Simulation summary

Cl occupying a Si site at the coincidence-site-lattice Σ5 (310)[001] symmetric tilt boundary in fluorite NiSi2, areal solute density 1/0.92 nm⁻² by RPBE (remark: not checked against measurements; the solute relaxes over 1 Å off that site) => E_seg at the most stable segregation site, relative to a substitutional site in bulk NiSi2 (negative if bound) -1.57 eV